Mg2PbO4(010) surface (Pbam, No. 55) | r2SCAN meta-GGA | ionisation energy: 6.82 eV
Bi5Ti3Rb(0001) surface (P6/mmm, No. 191) | r2SCAN+rVV10 | surface formation energy: 0.26 J m⁻²
Na2CeNiO4 (P4122) | r2SCAN+U (remark: the magnetic order is undecided) | largest site-resolved magnetic moment: 1.69 μ_B | μ0M: 0.24 T | magnetic energy difference ΔE = E_other − EFM (lowest-energy other order): 0.0 meV per magnetic atom
Tb6IrSe5 (C2/m), (010) surface | r2SCAN meta-GGA | vacuum work function: 2.86 eV
FeMgF4 (Cmmm, No. 65), temperature: 300 | Boltzmann equation in r2SCAN+U | mean relative phonon linewidth at 300 K (BTE, r2SCAN+U): 2.30 % | relative contribution of phonon coherences to the lattice thermal conductivity at 300 K (BTE, r2SCAN+U): 4.00 %
NbYB4(031) surface (Pmmm, No. 47) | r2SCAN meta-GGA | surface formation energy: 2.41 J m⁻²
TaMg2Cu3O6(100) surface (C2/m, No. 12) | r2SCAN meta-GGA | surface formation energy: 0.95 J m⁻²
TaTe (Pnma, No. 62) | r2SCAN meta-GGA | crystal density: 11.62 g/cc | E_coh per atom: 5.21 eV per atom | DOS(EF): 0.288 per eV per atom